We ran rVV10 on gadolinium gallium garnet (Gd3Ga5O12) (Ia-3d) and found that its longitudinal speed of sound is 6.13 km/s, its transverse speed of sound is 3.34 km/s and its Debye temperature is 480 K. As measured, it has a longitudinal speed of sound of 6.4 km/s (garnet, single crystal, 293 K, Hill average of single-crystal constants, adiabatic, ultrasonic pulse), a transverse speed of sound of 3.529 km/s (garnet, single crystal, 298 K, Hill average of single-crystal constants, adiabatic, ultrasonic pulse) and a Debye temperature of 520 K. We ran AM05 on YbB6 (Pm-3m) and found that its longitudinal speed of sound is 6.79 km/s, its transverse speed of sound is 3.71 km/s and its Debye temperature is 514 K. As measured, YbB6 (Pm-3m) has a Debye temperature of 265 K (298 K, from elastic constants, derived from measured elastic constants). We ran BLYP on Eu (Im-3m) and found that its longitudinal speed of sound is 2.04 km/s, its transverse speed of sound is 1.18 km/s and its Debye temperature is 103 K. When Eu (phase not stated) is measured, the Debye temperature is 118 K (from elastic constants, value at 0 K). We ran MS2 on D88 Zr5Si3 and found that its longitudinal speed of sound is 6.62 km/s, its transverse speed of sound is 3.94 km/s and its Debye temperature is 485 K. Experiment gives it a Debye temperature of 434 K (calorimetric, low-temperature specific heat).